Calculated properties

## Y5Cu4Ga [P4/mmm], at 4 GPa
DFT (r2SCAN) results
lattice parameter along the a axis: 3.425 Å
c: 17.18 Å
calculated density: 6.332 g/cm3
mean NN distance: 2.959 Å
min. Y–1NN distance: 2.946 Å
largest Y–ligand distance in the first coordination shell: 3.620 Å

## SrIn2O4 [Ama2, no. 40], (001)-plane biaxial strain: +0.75%
DFT (r2SCAN) results
lattice parameter along the a axis: 9.015 Å
b-axis length: 9.457 Å
c: 5.850 Å
calculated density: 5.078 g/cm3
mean NN distance: 2.101 Å
min. In–1NN distance: 2.032 Å

## FeCo3Al2 [P4/mmm], -0.5% uniaxial strain along [001]
DFT (PBEsol) results
lattice parameter along the a axis: 2.829 Å
c: 8.396 Å
calculated density: 7.083 g/cm3
mean NN distance: 2.429 Å
min. Al–1NN distance: 2.449 Å
largest Al–ligand distance in the first coordination shell: 2.467 Å

## MgHfTiO5 [Cmc2_1, no. 36], (001)-plane biaxial strain: +1.6%
DFT (r2SCAN) results
lattice parameter along the a axis: 3.924 Å
b-axis length: 10.15 Å
c: 10.04 Å
calculated density: 5.493 g/cm3
mean NN distance: 1.957 Å
min. Hf–1NN distance: 1.992 Å